Simulation summary

Formula; Theory; Remark; Static dielectric constant ε⊥ of the film perpendicular to its plane
Rh(111) (Fm-3m) with a La2SiO5(010) (P2_1/c) overlayer; r²SCAN+rVV10; this method missed its lab check; 14.8
Rh(100) (Fm-3m) with a LaAlO3(01-12) (R-3c) overlayer; r²SCAN+rVV10; this method missed its lab check; 26.2